{"compound": "BeCdSe2", "space_group": "P-4m2", "system": "+0.5% biaxial strain in the (001) plane", "method": "B3PW91", "calculated Eg (direct) [eV]": 2.824}
{"compound": "Rb4Li2BiSb", "space_group": "Amm2", "system": "+3% uniaxial strain along [001]", "method": "HSE06", "calculated Eg (direct) [eV]": 1.173, "strain energy [meV atom⁻¹]": 1.767, "uniaxial stress σ (positive in tension) [GPa]": 0.462}
{"compound": "KBa2BiO5", "space_group": "Immm", "system": "-3% biaxial strain in the (010) plane", "method": "HSE06", "calculated Eg (direct) [eV]": 3.199}
{"compound": "PbSnSSe", "space_group": "P2/m", "system": "-1% uniaxial strain along [100]", "method": "GAM", "calculated Eg (direct) [eV]": 0.314}